| Crystal | Space group | Functional | Mass density [g/cm³] | ⟨d_NN⟩ [Å] | Cell parameter a [Å] | b-axis length [Å] | c [Å] | Lattice angle β of the conventional cell [deg] | observed |
|---|---|---|---|---|---|---|---|---|---|
| GaSbO4 | C2/m | DFT (r2SCAN) | 5.680 | 1.903 | 12.42 | 3.869 | 6.508 | 107.2 | GaSbO4 (tetragonal, P42/mnm): density 6.57 g/cm³ |